CsCrCl3 in C2/m, (100) surface, 18.6 Å film by PBEsol (remark: not the ground state) -> electron affinity χ 2.92 eV
In2S3 in R-3c by HSE06@PBE -> theoretical Eg (direct) 1.704 eV [experiment: In2S3 (β, I41/amd): smallest direct gap = 2.03 eV (300 K, optical)]
NaLiSe(110) slab in F-43m, film thickness 13.8 Å by LDA (remark: doubtful: the cells may differ in a second way, such as a distortion that only some of them made, so their differences needn't come from the stated change) -> electron affinity χ 2.18 eV
Ge3Si in R3m by HSE06@PBE -> theoretical E_gap 0.99 eV
Mg2Bi in Amm2, (010) surface, 5.3 Å film by PBEsol -> E_surf 0.59 J/m²
B1 ScN(110) slab, film thickness 6.4 Å by RPBE -> theoretical E_gap 1.03 eV [experiment: bulk ScN (Fm-3m): band gap = 0.9 eV]
HfTiO4 in Pmc2_1 by PBEsol -> theoretical density 4.395 g/cm³, mean nearest-neighbor separation 1.891 Å, lattice parameter a 3.850 Å, b 9.294 Å, c 6.132 Å, average distance between Hf and its 5 nearest neighbours 2.003 Å [experiment: HfTiO4 (Pbcn): density = 7.21 g/cm³]
Ta2NbRu9 in Cmmm by PBEsol -> average DOS within approximately ±0.4 eV of the Fermi level 1.084 states/eV per atom
PtTe in R-3m, ultrathin sheet, 1-layer slab by PET-OMat-S (machine-learned potential) (remark: doubtful: it includes the strain energy of another functional's geometry) -> heat of formation -0.31 eV per atom
MnVO4(100) slab in Cmmm, film thickness 6.4 Å by SevenNet-l3i5 (machine-learned potential) -> E_surf 0.75 J/m²
CdZn2SeTe2(11-20) slab in P3m1, film thickness 8.5 Å by HSE06 -> theoretical Eg (direct) 2.521 eV
Co2NiSi6 in C2/m, neutral Va_{Ni} center, supercell of 36 atoms by PBE -> average outward relaxation of the first-neighbor shell around the defect -0.083 Å, maximum displacement of a host atom from its unrelaxed position 0.090 Å